DFT results

## Cu2PbS2Se2Zn (space group Fmm2, #42)
optB88-vdW results
remark: without LO-TO splitting
highest-frequency Γ mode without LO–TO splitting: 276 1/cm

## As2Ga2NbTi (space group P4mm, #99)
DFT-PBEsol results
second-order elastic constant C33: 221.7 GPa
second-order elastic constant C44: 46.23 GPa
ν_VRH: 0.283
longitudinal sound velocity vl (polycrystalline): 5.498 km s⁻¹
isotropic aggregate VS: 3.024 km s⁻¹
Debye temperature derived from elastic moduli: 394.2 K

## Li2NbO6Ta (space group P1, #1)
DFT-PBEsol results
Voigt–Reuss–Hill shear modulus: 34.56 GPa
E_VRH: 89.83 GPa
ω_max(Γ) of the simulation cell: 776.0 1/cm
formation energy referenced to the P-1 phases of LiTaO3 and LiNbO3: 0.703 meV/atom
ν_VRH: 0.300
longitudinal sound velocity vl (polycrystalline): 4.819 km s⁻¹

## AlHf4N4 (space group I4/m)
r²SCAN+SOC results
density of states N(E) averaged over approximately EF ± 0.2 eV: 0.419 states/eV per atom

## NaBaAgPbSe4 (space group I-4)
SevenNet-0 (machine-learned potential) results
volume: 30.7 Å^3/atom

## TiNbSnC (space group P63mc)
SG4 results
E_form: -0.72 eV per atom

## BaBiO6Pt (space group P312, #149), uniaxial strain ε = +0.5% along [11-20]
MACE-MPA-0 (machine-learned potential) results
frequency of the lowest Γ-point optical mode (negative values denote imaginary frequencies): 74.34 1/cm

## Br2HK (space group R-3m, #166), uniaxial strain ε = -1.2% along [1-100]
DFT-HSE06 results
calculated smallest direct gap: 5.607 eV
ΔE vs. the undeformed cell: 0.084 meV/atom
applied uniaxial stress (σ > 0 for tension): -0.059 GPa